Calculations on NiSc in Pm-3m with PET-OMAD-S (machine-learned potential) (remark: without LO-TO splitting) yield a highest phonon wavenumber at q = 0 (without LO–TO splitting) of 201 cm^-1.
With rMS-RPBEl, we obtain for Sr2MnO3 in Immm a DOS near EF (about ±0.2 eV) of 0.121 states/eV per atom, a spin polarization near the Fermi level of 8.34 % and a largest single-site spin moment (m_max) of 3.281 μ_B.
Experimentally, LiTaO3 (R3c) has a = 5.153, c = 13.755 Å (rhombohedral) and a density of 7.451 g/cm³ (trigonal, 293 K). Calculations on LiNbO3-type lithium tantalate with r2SCAN yield an a of 5.137 Å, a cell parameter along the c axis of 13.80 Å, a crystal density of 7.453 g/cm^3, a ⟨dNN⟩ of 1.936 Å, a d_min(O–first shell) of 1.911 Å and a maximum first-shell O–neighbour separation r_max of 2.276 Å.
Calculations on Al3Au2Ba in P6/mmm with BLYP yield a DOS near EF (about ±0.2 eV) of 0.419 states/eV per atom.
Calculations on AgCd2Fe in P4/mmm with HSE06 (remark: doubtful: the cells may differ in a second way, such as a distortion that only some of them made, so their differences needn't come from the stated change) yield a magnetic moment of 0.8 μB per atom.
Calculations on RuNb5 in P4/mmm with HSE06 yield a DOS near EF (about ±0.2 eV) of 0.671 states/eV per atom.
With optB88-vdW, we obtain for rutile MoO2 in P42/mnm (+2.4% shear strain between [110] and [001]) a magnetic moment of 0.6 μB per atom.
Calculations on BiSbV2O8 in P2 with PBEsol+U yield an average electron effective mass of 1.30 m_0.
With PBEsol+D3(BJ), we obtain for BIn3N3P in Amm2 (remark: doubtful: it includes the strain energy of another functional's geometry) a heat of formation of -0.1 eV per atom.
Calculations on ScNbO4 (scandium niobate) in C2/c (fixed LuNbO4 cell) with PBEsol yield a lowest optical-branch frequency at the BZ center (negative for an imaginary mode) of 103.9 cm^-1, an orientationally averaged electronic relative permittivity εr,∞ of 5.580 and a long-wavelength refractive index n∞ averaged over polarisation directions of 2.362.
With LDA, we obtain for ZnAgKS2 in P2/c a harmonic mean of the directional hole effective masses of 0.484 m_0.
With HSE06, we obtain for SnLaSiSb in Pmmm (remark: doubtful) a DOS near EF (about ±0.4 eV) of 0.512 states/eV per atom.
Calculations on SnHf2Se4Te2 in C2/m with rVV10 yield a K0 of 31 GPa.
Calculations on ScAg2NaCl6 in R-3 (-1% [1-100] uniaxial strain) with HSE06 yield a uniaxial stress (+ tensile, − compressive) of -0.303 GPa.
Calculations on Ti2GaN in P63/mmc with r2SCAN yield a heat of formation of -1.3 eV per atom.
Calculations on Au2CaTe2 in P-3m1 (fixed SrAu2Te2 cell) with r²SCAN+D3(BJ) yield a ⟨dNN⟩ of 2.820 Å and an average nearest-neighbor distance at the 12-coordinate Ca site of 3.333 Å.